HISS run on ZnIn2 (Fm-3m) (remark: doubtful) finished: DOS near E_F (about ±0.4 eV) = 0.255 states/eV per atom
LDA (VWN) run on L12 Pt3Sn (Pm-3m, #221) finished: DOS near E_F (about ±0.4 eV) = 0.346 states/eV per atom
DFT (r2SCAN) run on Al3Ir (P63/mmc, #194), As incorporated on the Ir sublattice, 25% As substitution finished: DOS near E_F (about ±0.4 eV) = 0.228 states/eV per atom
hybrid DFT (HSE06) run on Ru5Al6 (C2/m) finished: DOS near E_F (about ±0.4 eV) = 0.453 states/eV per atom
DFT (LDA) run on TiSn3S2Se6 (Cm) finished: DOS near E_F (about ±0.4 eV) = 0.290 states/eV per atom
hybrid DFT (HSE06) run on Au4Ba2Ga3Sb (C222, #21), Ca incorporated on the Ba sublattice, site fraction 1/6 finished: DOS near E_F (about ±0.4 eV) = 0.394 states/eV per atom
MS-B86bl run on Cu2RuW (P4/mmm, #123) finished: DOS near E_F (about ±0.4 eV) = 0.683 states/eV per atom
r²SCAN+SOC run on Sr4PSe2 (Cmcm), As substituting for P, 1 in 6 finished: DOS near E_F (about ±0.4 eV) = 0.413 states/eV per atom
DFT-PBEsol run on Cu2NbZn3 (P4/mmm, #123), Li incorporated on the Zn sublattice (14-fold site), site fraction 1/12 finished: DOS near E_F (about ±0.4 eV) = 0.360 states/eV per atom
DFT-PBEsol run on Al3CuPt2 (P-4m2, #115), neutral Al-on-Pt antisite defect (next to 6 Al and 2 Cu), periodic cell with 24 atoms finished: DOS near E_F (about ±0.4 eV) = 0.401 states/eV per atom
SOGGA run on NiSc6Zn5 (Cmmm, #65) finished: DOS near E_F (about ±0.4 eV) = 0.808 states/eV per atom
DFT-PBEsol run on HfMnPd14 (P4/mmm), neutral Pd vacancy (site 1 of 5), 32-atom cell (remark: doubtful: the average over energy may be far from the value at the Fermi level itself, and can even change the other way) finished: DOS near E_F (about ±0.4 eV) = 1.063 states/eV per atom
r²SCAN+SOC run on Cr2VW (P4/mmm, #123), neutral vacant vanadium site, periodic cell with 32 atoms finished: DOS near E_F (about ±0.4 eV) = 0.774 states/eV per atom
SOGGA run on C2HfN3Ti4 (R3m, #160) finished: DOS near E_F (about ±0.4 eV) = 0.334 states/eV per atom
DFT (r2SCAN) run on Au2CaGa4Y (Amm2, #38), neutral vacant Ga site (site 1 of 2), periodic cell with 32 atoms finished: DOS near E_F (about ±0.4 eV) = 0.313 states/eV per atom
DFT-PBEsol run on Co4CuFePd5Pt (Pm, #6) finished: DOS near E_F (about ±0.4 eV) = 1.074 states/eV per atom, spin polarization near the Fermi level = -65.29 %, largest atomic spin magnetic moment = 2.977 Bohr magnetons, energy of mixing ΔE_mix (reference states: FeCo4Pt6Cu and FeCo4Pd6Cu, both in space group Pmm2) = -5.628 meV/atom
hybrid DFT (HSE06) run on L12 Fe3Ga, Li incorporated on the Fe sublattice, site fraction 1/24 finished: DOS near E_F (about ±0.4 eV) = 0.353 states/eV per atom, spin polarization near the Fermi level = -34.94 %, net μ_spin per cell = 60.58 Bohr magnetons, largest atomic spin magnetic moment = 2.893 Bohr magnetons
DFT (LDA) run on phi-AgIn2, Lu incorporated on the In sublattice, site fraction 1/16 finished: DOS near E_F (about ±0.4 eV) = 0.398 states/eV per atom
DFT (r2SCAN) run on CoPd (P3m1), Li substituting for Pd (site 3 of 6), 5.56% Li (remark: doubtful: the cell isn't fully relaxed) finished: DOS near E_F (about ±0.4 eV) = 0.842 states/eV per atom, spin polarization near the Fermi level = -59.92 %, net μ_spin per cell = 39.83 Bohr magnetons, largest atomic spin magnetic moment = 2.087 Bohr magnetons
hybrid DFT (HSE06) run on Sc2MnNi2 (C2/m) finished: DOS near E_F (about ±0.4 eV) = 0.481 states/eV per atom, largest atomic spin magnetic moment = 4.010 Bohr magnetons
r²SCAN+SOC run on Hf4N4Nb (I4/m, #87), neutral Hf-on-Nb antisite defect, periodic cell with 36 atoms finished: DOS near E_F (about ±0.4 eV) = 0.315 states/eV per atom
BEEF-vdW run on C2RuU2 (I4/mmm, #139), O incorporated on the C sublattice, site fraction 1/10 finished: DOS near E_F (about ±0.4 eV) = 1.346 states/eV per atom, spin polarization near the Fermi level = 56.42 %, net μ_spin per cell = 9.493 Bohr magnetons, largest atomic spin magnetic moment = 1.255 Bohr magnetons
DFT (LDA) run on Sb3Te2 (R-3m), neutral Sb-on-Te antisite, 65-atom cell finished: DOS near E_F (about ±0.4 eV) = 0.530 states/eV per atom
DFT-PBEsol run on Mg2Pt9Ru (P4/mmm, #123), Fe incorporated on the Ru sublattice, site fraction 1/4 finished: DOS near E_F (about ±0.4 eV) = 0.884 states/eV per atom, spin polarization near the Fermi level = -1.01 %, net μ_spin per cell = 4.537 Bohr magnetons, largest atomic spin magnetic moment = 3.274 Bohr magnetons
DFT-PBEsol run on BaGa4Mg6 (P-6m2, #187) finished: DOS near E_F (about ±0.4 eV) = 0.329 states/eV per atom
DFT (r2SCAN) run on MgPt2SrZn (I-4m2, #119), Ca incorporated on the Sr sublattice, site fraction 1/5 finished: DOS near E_F (about ±0.4 eV) = 0.330 states/eV per atom
r²SCAN+SOC run on Mg4Pd3 (R-3, #148), neutral interstitial H, periodic cell with 28 atoms finished: DOS near E_F (about ±0.4 eV) = 0.344 states/eV per atom
HISS run on AlAuTi (I4mm, #107), Pb incorporated on the Al sublattice, site fraction 1/9 finished: DOS near E_F (about ±0.4 eV) = 0.346 states/eV per atom
HSEsol run on In5La3Ni (P31m, #157) finished: DOS near E_F (about ±0.4 eV) = 0.362 states/eV per atom
DFT-PBEsol run on LuPd4 (I4/m, #87) finished: DOS near E_F (about ±0.4 eV) = 0.473 states/eV per atom
hybrid DFT (HSE06) run on Al7CaCu2Y2 (R-3m, #166) finished: DOS near E_F (about ±0.4 eV) = 0.309 states/eV per atom
r²SCAN+SOC run on In4TaTi5 (P4/mmm, #123), neutral interstitial C, periodic cell with 40 atoms finished: DOS near E_F (about ±0.4 eV) = 0.797 states/eV per atom